Simulation summary

* gas-phase dissociative ionization e⁻ + Ta(NtBu)F → TaF + NtBu⁺ (rearranged) + 2 e⁻: CCSD(T)//ωB97X-D3(BJ) (remark: not checked against measurements; spin-contaminated) thermochemical threshold at 0 K 12.15 eV
* non-crystalline In–Ga–Zn oxide with [In]:[Ga]:[Zn] = 10:1:1, O atom (bonded to 3 In and 1 Zn; 3.04 Å from the defect) at an O vacancy holding two H (charge 0; as two H on metals; the missing O was bonded to 3 In and 1 Ga; nearest metals Ga at 1.8 Å, In at 2.3 Å, In at 2.4 Å, In at 2.5 Å and In at 3.6 Å): LAK on r2SCAN geometries (remark: such values missed their lab check; a learned potential made the glass; includes a lasting rearrangement of the glass) ¹⁷O quadrupole coupling C_Q (eQV_zz/h) 3.18 MHz
* indium zinc oxide (amorphous, 1 In per 3 Zn), O atom (bonded to 4 Zn; 3.81 Å from the defect) at an O vacancy (charge 0; the missing O was bonded to 1 In and 3 Zn; nearest metals In at 1.7 Å, Zn at 1.8 Å, Zn at 2.1 Å, Zn at 2.5 Å and In at 3.3 Å): DFT-r2SCAN (remark: not checked against measurements; a learned potential made the glass; it may ionize in a larger cell; with the core hole its sign may differ) initial-state oxygen 1s core-electron binding energy minus its mean value in the film without defects 0.26 eV, defect-induced initial-state shift in the O 1s binding energy of the same atom 0.08 eV
* Ge, In-vacancy pair (InGe–VGe), at the measured lattice, charge -2, spin 1/2, about C2h symmetry, nucleus: In with 6 Ge at 2.83 to 2.86 Å, part of the defect, 2.85 Å from the atom with the most spin: DD-PBE0 on HSE06 geometries (remark: probably depends on the cell's size; sensitive to the k-mesh) Voronoi spin population of the atom 0.006 electrons
* reaction SiH3CH3* → SiH2CH3* + H* on Si-terminated TaSi2(10-12) precovered with 7.9 CH3O per nm², cell cross-section 1.53 nm^2: RPBE//rev-vdW-DF2 (remark: the surface itself rearranges; the layer rearranges into a higher form than its reference, and a lower one may exist; an adsorbed state may be short-lived; the layer rearranges into a lower form than its reference; the layer has a lower arrangement that the search missed; counts from the reactant's rearranged layer; the top may be too high, as its layer is in a higher form than the reactant's; the search may have missed a lower arrangement of the layer; may include a further rebuilding of the surface; the barrier may be far too high, as the top wasn't joined to the reactant; no saddle, as the path falls straight to the products) peak energy of the proposed pathway relative to the adsorbed products at infinite separation 0.61 eV
* loss of one F atom from adsorbed RuOF4 to the Ru(0001) surface, leaving RuOF3* and F*, at a fluorine precoverage of 11.8 atoms per nm², cell cross-section 1.02 nm^2: RPBE//rev-vdW-DF2 (remark: the reactant is unbound in this method, so this means little) forward activation barrier from the adsorbed reactant 3.43 eV
* monoclinic InGaZnO4 in P2/m, W-vacancy pair (WIn–VZn), ordered cation arrangement, at the In site with 6 O nearest neighbours, mean distance 2.19 Å, net magnetization 1 μB in charge state +2 and 0 μB in charge state +1: DD-r2SCAN (remark: such values missed their lab check) energy released on relaxing charge state +2 from the equilibrium geometry of charge state +1 to its own 1.16 eV, Huang–Rhys factor in charge state +2, starting from the geometry of charge state +1 44, ħΩ (charge +2, +2/+1 configuration coordinate) 22 meV, energy released on relaxing charge state +1 from the equilibrium geometry of charge state +2 to its own 1.59 eV, Huang–Rhys factor in charge state +1, starting from the geometry of charge state +2 45, ħΩ (charge +1, +2/+1 configuration coordinate) 32 meV
* 4H-SiC in P63mc, interstitial As, 4H polytype, charge +5, no free-carrier scattering, averaged over directions: HSE06 (partly with r2SCAN force constants) + T-matrix and Boltzmann transport (remark: the same calculation in r2SCAN missed its lab check on dopants that give free carriers; the defect's scattering is probably a little low; from a small supercell, whose images affect the defect strongly) defect concentration giving Δκ_L/κ_L,0 = −10% at 300 K 2.9e+18 cm⁻³, defect concentration giving Δκ_L/κ_L,0 = −50% at 300 K 4.4e+19 cm⁻³
* indium zinc oxide (amorphous, 1 In per 2 Zn), Zn atom (bonded to 5 O; to 4 O without the defect; 2.23 Å from the defect) at interstitial H (charge -1; as a hydroxyl; nearest metals Zn at 2.2 Å, Zn at 2.4 Å, Zn at 2.5 Å, In at 2.7 Å and In at 2.7 Å): DFT-r2SCAN (remark: such values missed their lab check; a learned potential made the glass; metals trap two of the electrons, and in HSE06 such forms are almost never as stable as charge +1; includes a lasting rearrangement of the glass) ⁶⁷Zn quadrupole coupling constant (C_Q) 20.5 MHz, EFG tensor asymmetry 0.78
* a-HfO2 functionalized with OH at 6.7 groups/nm², Si atom (bonded to 2 F, and to O of the surface) of intact adsorbed SiF2, adsorbed at an areal density of 0.84/nm²: r2SCAN+rVV10 (remark: one small patch, and a learned potential made the glass) shortest Si-F bond distance 1.66 angstrom, largest bonded Si–F distance 1.72 angstrom, bond length between adsorbate Si and surface O 1.79 angstrom, height above the topmost non-hydrogen atom of the adsorbate-free surface 1.6 angstrom
* cubic PtAl2 in Fm-3m, Be incorporated on the Pt sublattice (BePt): optB86b-vdW on r2SCAN geometries (remark: not checked against measurements) solution energy of Be relative to bulk Be and bulk Pt 2.66 eV
* glassy GeS2, reaction S-S + HCl → S-Cl + H-S of one molecule with one S-S bond, lowest among the bonds of this kind examined: PBE0-D3(BJ) on r2SCAN+rVV10 geometries (remark: the same calculation in r2SCAN+rVV10 missed its lab check on reaction energies; a learned potential made the glass) energy of reaction from the separated gas molecule and glass, negative when energetically favored -0.34 eV
* amorphous Ga2O3, Ga atom (bonded to 4 O; 3.16 Å from the defect) at an O vacancy holding one H (charge -1; as H on metal; the missing O was bonded to 3 Ga; nearest metals Ga at 1.5 Å, Ga at 1.8 Å, Ga at 2.2 Å, Ga at 3.3 Å and Ga at 3.4 Å): DFT-r2SCAN (remark: not checked against measurements; a learned potential made the glass; metals trap two of the electrons; without the cell's charged background, about 0.2 eV higher per unit of positive charge; with the core hole its sign may differ) initial-state gallium 1s core-electron binding energy minus its mean value in the film without defects 0.08 eV, defect-induced initial-state shift in the Ga 1s binding energy of the same atom 0.01 eV
* elementary step HCO* → CH* + O* at the Al/Ru-terminated (110) surface of RuAl: RPBE//rev-vdW-DF2 forward activation barrier from the adsorbed reactant 0.58 eV
* Sr+Ti co-substituted AlN in the zinc blende structure (cation site fractions: Sr 4.17%, Ti 4.17%), cell and ions relaxed to zero stress, single Al44Sr2Ti2N48 SQS cell: r2SCAN+rVV10 average Bader charge of Al 2.49 e, average Bader charge of Ti 2.03 e, average Bader charge of Sr 1.38 e, average Bader charge of N -2.42 e
* a shorted capacitor of polar (Pca21) ZrO2 (001) between W(110) electrodes, 8 cation planes thick, bcc W strained to fit the film, abrupt single-domain model, polarization counted from cubic fluorite, with 1/2 H added for each outermost cation at its top interface, polarized away from the top interface: r2SCAN+rVV10 (remark: not checked against measurements; includes any change in the interface's reconstruction) H incorporation energy at the interface vs. the stoichiometric interface and H2 at 0 K (uncorrected) -0.52 eV per H added